DFT results

r2SCAN+rVV10 gives the reaction Ti-O + HCl → Ti-Cl + H-O of one molecule with one Ti-O bond in amorphous TiO2 (at one 1.92 Å bond picked as typical, with the attacked Ti bonded to 6 O, and the leaving O to 3 Ti at angles of 102° and 160° to the bond, in the product) (remark: a learned potential made the glass; other bonds change too; the molecule splits at another bond first; the attacked bond doesn't fully break) a Bader effective charge of the Ti being attacked of 2.30 e, a leaving O Bader charge of -1.27 e, a Bader charge on the Cl atom of the molecule of -0.65 e and a q_Bader(transferred H) of 0.63 e.